Computed values

DFT (LDA) predicts that CoWGe (P-62m) (remark: doubtful: it includes the strain energy of another functional's geometry) has a ΔHf of 0.0 eV atom⁻¹.